formula, space group, system, method, remark, result
"aqueous conversion of [RuF3(OH)(H2O)2]⁻ (octahedral, doublet) to [RuF3(OH)]⁻ (square planar, quartet)", -, balancing H2O in the liquid state, r2SCAN-D4/SMD//B3LYP-D4 with no outer waters, not checked against measurements, change in standard Gibbs free energy at 25 °C -24.1 kJ/mol
"bond-cleaving attack of HF, accompanied by HCl, on the Si–N bond of the Si3N4 cluster model SiF3-N(SiH3)2 in water", -, "associative mechanism, 3 additional explicit waters, preformed etchant complex at 1 mol/L", r2SCAN-D4/SMD//B3LYP-D4, this method missed its lab check; ωB97M-V's Si-N barriers are far below those from measured etch rates, Gibbs free energy barrier at 25 °C (largest rise from the reactants or any preceding minimum) 41.0 kJ/mol; log10 of the reaction rate per bond in 1/s from the Eyring equation at 25 °C with the preassociated etchant complex at 1 M 5.6
Mo5 cluster adsorbed on clean RuAl(110), -, non-reacted adsorption configuration, r2SCAN+rVV10, this method missed its lab check; the slab's magnetism may be an artefact, energy of the heaped or upright form less the flat-lying form 0.60 eV
amorphous phase of In-Ga-Zn-O with 2:1:3 cation stoichiometry, -, "O atom (bonded to 2 In, 1 Ga and 1 Zn; 3.52 Å from the defect) at interstitial H (charge +1; as a hydroxyl; nearest metals Zn at 2.5 Å, Zn at 2.5 Å, In at 2.7 Å, Zn at 2.7 Å and In at 3.0 Å)", LAK on r2SCAN geometries, such values missed their lab check; a learned potential made the glass, ¹⁷O NMR quadrupolar coupling parameter C_Q 2.51 MHz
gaseous AlCl3(py)⁻, -, "doublet, anion of: trichloro(pyridine)aluminium", ωB97X-D3(BJ), -, q_Hirshfeld(Al) 0.41 e; Hirshfeld charge per Cl atom -0.30 e; Hirshfeld charge on the pyridine ligand -0.47 e; Hirshfeld ρ_s(Al) 0.03; Hirshfeld ρ_s per Cl atom 0.00; Hirshfeld spin population on the pyridine ligand 0.97
amorphous SiO2 with 4.1 OH per nm², -, "reaction O-H* + Ru(EtCp)2 → O-Ru(EtCp)* + EtCpH (Ru(EtCp)2 = bis(ethylcyclopentadienyl)ruthenium) at a full inhibitor layer of 1,3-diisopropylimidazol-2-ylidene (bound by IiPr + H* → C9H17N2*; 0.7 per nm²), 1.45 nm² cell", HSE06-D3(BJ)//r2SCAN+rVV10, not checked against measurements; one patch of a glass that a learned potential made; the slab has a lower form, "ΔE_TS (vs. separated reactants) 1.12 eV; barrier height measured from the adsorbed state 2.08 eV; ΔE, separated reactants → adsorbed products 0.43 eV; reaction energy from the separated reactants to the separated products 2.14 eV"
reaction of [Sn(H2O)5]²⁺ with SO4²⁻ in water to give [Sn(SO4)(H2O)3] and 2 H2O, -, "ligand, in any protonation state: sulfate", PBE0-D3(BJ)/SMD//B3LYP-D4 with no outer waters, the same calculation in ωB97M-V/SMD missed its lab check; the method's mean absolute error on like measurements is 8.8 log units, log10 of the stability constant at 25 °C 15.6
In-Zn-O in the amorphous phase (In:Zn at. ratio 1:5), -, "Zn atom (bonded to 4 O at 1.92 to 2.01 Å), sample 2, generated by quenching, no defect introduced", r2SCAN with semicore states, such values missed their lab check; a learned potential made the glass, ⁶⁷Zn quadrupole coupling constant (C_Q) -9.7 MHz
RuSi, Pm-3m, "free-standing 0.55 nm diameter [110] nanowire, 8 atoms per repeat, as Ru4Si4", DFT-r2SCAN, -, "fractional coordination loss 1 − ⟨Z⟩/Z_bulk of the ideal cut (neighbors within 3.03 Å) 46 %; undercoordinated atom fraction (as cut, before relaxation) 100 %"
elementary step CF2CCHCCF* + * → CCCHCCF2* + F* on θ-CuAl2(001) with Al termination, -, -, optB88-vdW//rev-vdW-DF2, the same calculation in rev-vdW-DF2 missed its lab check; the saddle has no imaginary mode on a rigid slab; the saddle is mainly another motion than the bond's breaking, E_a from the adsorbed reactant 0.09 eV; energy of the activated complex relative to the reactant in the gas phase -4.58 eV
"unsupported AlN(110) film (NaCl structure, Fm-3m, 16 cation layers)", -, clean surface, LDA on r2SCAN+rVV10 geometries, not checked against measurements, surface energy (mean of both faces) 3.59 J/m^2; relative energy (bulk P63mc wurtzite taken as zero) 509.8 meV per cation; energy of the crystal that it was cut from relative to the bulk wurtzite (P63mc) phase 188.1 meV per cation; abs. face-to-face vacuum-level offset 0.00 eV
surface reaction CHCHCCCH2CHC(ads) + O(ads) → CCHCH2CCCHC(ads) + OH(ads) on Ir(111), -, -, rev-vdW-DF2, not checked against measurements, reaction energy with each species adsorbed separately 0.53 eV
reaction Rh(EtCp)(chd)* + H* → Rh(chd)* + EtCpH* on Rh(111), -, "EtCpH: 1-ethylcyclopentadiene, chd: 1,3-cyclohexadiene", harmonic transition-state theory on RPBE//rev-vdW-DF2, "the path may rise further; only an estimate, as no saddle converged", log10 of the forward rate constant in site⁻¹ s⁻¹ at 200 °C and unit coverages 2.9; log10 of the forward rate constant in site⁻¹ s⁻¹ at 300 °C and unit coverages 4.6; log10 of the forward rate constant in site⁻¹ s⁻¹ at 400 °C and unit coverages 5.8; base-10 logarithm of the per-site reverse rate constant in s⁻¹ at 300 °C and unit coverages -3.9
reaction of Ti(OH)3(OTiF(OH)2) with H2O2 in water to yield TiF(OH)2(OOH) and Ti(OH)4, -, "purely implicit solvation in pure water, undissociated molecules at 1 M", LC-ωPBE-D3(BJ)/SMD//B3LYP-D4, checked against only a few measurements, ΔG_rxn at 25 °C 10.9 kJ/mol
"SiH3N(CH3)2(ads) → SiH2N(CH3)2(ads) + H(ads) on Si-terminated RhSi(011) (MnP type, axes b < a < c)", -, -, harmonic transition-state theory on RPBE//rev-vdW-DF2, it probably has a faster way to split, log10 k_fwd (s⁻¹) at 200 °C 12.6; log10 k_fwd (s⁻¹) at 300 °C 12.7; log10 k_fwd (s⁻¹) at 400 °C 12.8; base-10 logarithm of the per-site reverse rate constant in s⁻¹ at 300 °C and unit coverages 5.8; log10 of the reaction probability per gas-surface collision at 300 °C -1.0
dihafnium silicide, I4/mcm, "(100) single crystal, in-plane transport perpendicular to [001], fully diffuse surface scattering (p = 0)", r2SCAN + a Boltzmann size-effect model, not checked against measurements; its bulk resistivity comes from a calculation that missed its lab check, thin-film resistivity at 295 K and 5 nm thickness 65.1 uOhm cm; thin-film resistivity at 295 K and 10 nm thickness 50.8 uOhm cm; thin-film resistivity at 295 K and 20 nm thickness 42.5 uOhm cm